Formula  Symmetry  Functional  Remark  Result
ordered Mg0.25Zn1.75Si  P-43m, No. 215  DFT-LDA  -  highest zone-centre vibration of the computed cell 376.0 cm⁻¹; energy of mixing from Mg2Si and Zn2Si in the Fm-3m structure 7.009 meV/atom
Bi2Te2S  C2/m, No. 12  rVV10  -  highest zone-centre vibration of the computed cell 183.3 cm⁻¹
Nb2Mo  P4/mmm, No. 123  SevenNet-l3i5 (machine-learned potential)  -  highest zone-centre vibration of the computed cell 205.5 cm⁻¹
Cs2H2STe  Pm, No. 6  PET-MAD-S 1.6 (machine-learned potential)  -  highest zone-centre vibration of the computed cell 2633 cm⁻¹
PbAsO2I  Cmcm, No. 63  MACE-MPA-0+D3(BJ) (machine-learned potential)  -  highest zone-centre vibration of the computed cell 625.0 cm⁻¹
Na2SnCl4F2  C2/m, No. 12  HSE06 hybrid DFT  -  highest zone-centre vibration of the computed cell 469.4 cm⁻¹
ordered Al0.5Ga0.5As0.5Sb0.5  Cc, No. 9  HSE06 hybrid DFT  -  highest zone-centre vibration of the computed cell 349.2 cm⁻¹; energy of mixing from Al2AsSb and Ga2AsSb in the I-42d structure 3.184 meV/atom
Sc2SeSCl2  Pmm2  rVV10  -  highest zone-centre vibration of the computed cell 320.7 cm⁻¹; energy of mixing from ScSCl and ScSeCl in the Pmmn structure 10.11 meV/atom
Ba4CuAuO4Cl2  C2/m  r2SCAN meta-GGA  -  highest zone-centre vibration of the computed cell 630.1 cm⁻¹; energy of mixing from Ba2AuO2Cl and Ba2CuO2Cl in the R-3m structure 0.607 meV/atom
chalcopyrite magnesium silicon phosphide  I-42d, No. 122  DFT (PBEsol)  -  highest zone-centre vibration of the computed cell 479.5 cm⁻¹
AlNiPt2  P4/mmm, No. 123  EAM (force field)  -  highest zone-centre vibration of the computed cell 310.0 cm⁻¹
cubic Sr2Si  Fm-3m  r2SCAN meta-GGA  -  highest zone-centre vibration of the computed cell 223.2 cm⁻¹
AlGaSbBi  I212121  r2SCAN meta-GGA  -  highest zone-centre vibration of the computed cell 303.1 cm⁻¹; energy of mixing from Ga2SbBi and Al2SbBi in the P-4m2 structure 4.852 meV/atom
ZrMoS4  Pm, No. 6  GFN1-xTB (tight binding)  doubtful: it relaxed to a cell whose proportions differ from the given one's by over 8%  highest zone-centre vibration of the computed cell 348.8 cm⁻¹
GaAl3PNAs2  Cm  DFT (PBEsol)  -  highest zone-centre vibration of the computed cell 536.7 cm⁻¹; energy of mixing from GaAl3N2As2 and GaAl3P2As2 in the Cmm2 structure 24.91 meV/atom
SrLaNO  R3m, No. 160  r²SCAN+D3(BJ)  -  highest zone-centre vibration of the computed cell 475.2 cm⁻¹
FeCoNiPt  Pmmm, No. 47  EAM (force field)  -  highest zone-centre vibration of the computed cell 277.9 cm⁻¹; energy of mixing from FeCoNi2 and FeCoPt2 in the P4/mmm structure -24.12 meV/atom
Mg3CdF8  Immm  DFT (PBEsol)  -  highest zone-centre vibration of the computed cell 514.5 cm⁻¹; energy of mixing from MgF2 and CdF2 in the P42/mnm structure 22.75 meV/atom
BiAsSeTe2  P2/m  r²SCAN+D3(BJ)  -  highest zone-centre vibration of the computed cell 193.4 cm⁻¹
ordered Hg0.75Zn0.25Te  Amm2, No. 38  Stillinger-Weber (force field)  -  highest zone-centre vibration of the computed cell 253.7 cm⁻¹
Cs2Na2MgZnO4  C2  r²SCAN+D3(BJ)-ATM  -  highest zone-centre vibration of the computed cell 540.2 cm⁻¹; energy of mixing from CsNaZnO2 and CsNaMgO2 in the C2/c structure -2.508 meV/atom
ordered MgSe0.125S0.125Te0.75  Pm, No. 6  r2SCAN meta-GGA  -  highest zone-centre vibration of the computed cell 313.1 cm⁻¹; energy of mixing from Mg4STe3 and Mg4SeTe3 in the Pmn21 structure 0.764 meV/atom
Li2BaCaSbAs  C2/m  HSE06 hybrid DFT  -  highest zone-centre vibration of the computed cell 397.9 cm⁻¹; energy of mixing from Li2BaCaAs2 and Li2BaCaSb2 in the P-3m1 structure 14.45 meV/atom
Cs2K2OAt2  I4/mmm, No. 139  PET-MAD-S 1.6 (machine-learned potential)  -  highest zone-centre vibration of the computed cell 242.0 cm⁻¹
Cs2RbIr3S6  Cm, No. 8  HSE06 hybrid DFT  -  highest zone-centre vibration of the computed cell 373.0 cm⁻¹; energy of mixing from CsIrS2 and RbIrS2 in the R3m structure 3.061 meV/atom
MgHf2In  C2/m, No. 12  PET-OMAD-S (machine-learned potential)  -  highest zone-centre vibration of the computed cell 261.0 cm⁻¹
Cd2ZnSe2Te  I-4m2, No. 119  Stillinger-Weber (force field)  -  highest zone-centre vibration of the computed cell 302.9 cm⁻¹
ordered Al0.5In0.5O  I4mm, No. 107  DFT-LDA  -  highest zone-centre vibration of the computed cell 706.5 cm⁻¹; energy of mixing from InO and AlO in the I4/mmm structure -41.70 meV/atom
Sr2Ta2O7  C2/m  HSE06 hybrid DFT  -  highest zone-centre vibration of the computed cell 898.8 cm⁻¹
Ba5La  P4/mmm, No. 123  PET-MAD-S 1.6 (machine-learned potential)  -  highest zone-centre vibration of the computed cell 79.62 cm⁻¹
LaFeSi3  Fmm2, No. 42  DFT (PBEsol)  -  highest zone-centre vibration of the computed cell 395.5 cm⁻¹
Rb3ClI2  Immm, No. 71  DFT (PBEsol)  -  highest zone-centre vibration of the computed cell 114.4 cm⁻¹